DFT results

hybrid DFT (HSE06) gives trigonal Ba₃Mg₂Cu₂As₄ in P3̄m1 (+1% strain applied along the [112̄0] axis) a calculated lowest direct band-gap energy E_dir of 1.254 eV, a strain energy per atom of 0.651 meV per atom and a uniaxial stress (tension positive) of 0.864 GPa.
DFT (r2SCAN) gives tetragonal Pt₆AgAu in P4/mmm ((001) in-plane biaxial strain of -1.5%) a unit-cell edge length a of 3.927 angstrom, a cell length c of 8.092 angstrom, a calculated density of 19.64 g/cm³, a mean nearest-neighbour distance of 2.777 angstrom, a min. Pt–1NN distance of 2.777 angstrom and a first-shell Pt bond distance (max.) of 2.829 angstrom.
hybrid DFT (HSE06) gives Y2ZnSnO6 in C2/m (at 2.5 GPa) a strong-absorption onset (α = 10 μm⁻¹) of 6.102 eV, a power reflection coefficient at 589 nm of 10.68 %, a n at 589 nm of 1.971, an optical constant k at λ = 589 nm of 0.000, a n at 193 nm of 2.537 and an optical constant k at λ = 193 nm of 0.238.
SevenNet-l3i5 (machine-learned potential) gives NaBa2Sr2B3N6 in Fmmm a VRH shear modulus G of 31.38 GPa, a modulus of elasticity (Hill average) of 81.56 GPa, a Hill-averaged Poisson ratio of 0.299, a polycrystalline longitudinal elastic wave velocity v_l of 5.126 km/s, a v_t (polycrystal) of 2.743 km/s and a θ_D from elastic constants of 356.4 K.